r²SCAN with HSE06 band edges predicts that O on F's site in alpha-AlF3 (R-3c) (remark: such peaks were too low in GaN; this method missed its lab check on levels) has an E_em (radiative e⁻ capture, initial charge 0) of 3.43 eV.
r²SCAN with HSE06 band edges gives the chlorine interstitial (Cl_{i}) in zinc oxide (remark: a lower state may be missing; a charge may not be stable; such peaks were too low in GaN) a PL peak position for radiative hole capture by the -1 charge state of 1.32 eV.
r²SCAN with HSE06 band edges gives the iron interstitial (Fe_{i}) in indium gallium zinc oxide (R3m) (remark: a lower state may be missing; the guest may have taken a host atom's site; an unsure finite-size correction; such peaks were too low in GaN) a PL peak position for radiative hole capture by the +2 charge state of 0.71 eV.
r²SCAN with HSE06 band edges predicts that substitutional antimony on the carbon site (Sb_{C}) in boron carbide (Cm) (Wyckoff 2a site, 6-fold coordinated by B, mean neighbour distance 1.74 Å) (remark: such peaks were too low in GaN; this method missed its lab check on levels) has a PL peak position for radiative hole capture by the -1 charge state of 2.18 eV.
r²SCAN with HSE06 band edges predicts that substitutional tungsten on the aluminum site (W_{Al}) in corundum (alumina) (remark: such peaks were too low in GaN) has a PL peak position for radiative hole capture by the 0 charge state of 3.22 eV.
r²SCAN with HSE06 band edges predicts that the nickel interstitial (Ni_{i}) in 4H-silicon carbide (P6_3mc) (remark: a lower state may be missing; such peaks were too low in GaN) has an E_em (radiative e⁻ capture, initial charge +1) of 2.16 eV.
r²SCAN with HSE06 band edges + a polaron self-interaction correction predicts that substitutional chlorine on the oxygen site (Cl_{O}) in ferroelectric lithium tantalate (remark: such peaks were too low in GaN; this method missed its lab check on levels) has a PL peak position for radiative hole capture by the 0 charge state of 4.05 eV.
r²SCAN with HSE06 band edges predicts that substitutional phosphorus on the oxygen site (P_{O}) in wurtzite beryllium oxide (remark: such peaks were too low in GaN; this method missed its lab check on levels) has an E_em (radiative e⁻ capture, initial charge 0) of 3.89 eV.